formula	system	method	mean density of states in a window of roughly ±0.2 eV centred on EF [states/eV per atom]	total energy per atom referenced to zero strain [meV/atom]	tension-positive uniaxial stress [GPa]
Ti2CSn MAX phase	-1% uniaxial strain along [0001]	GGA-PBEsol	0.443	1.150	-2.514